First-principles data

With r²SCAN+rVV10 with HSE06 band edges, we obtain for 1L-HfS₃/1L-HfS₂ (remark: this method failed a lab check: barrier for holes) a valence band offset Ev(HfS₂) − Ev(HfS₃) of -0.301 eV.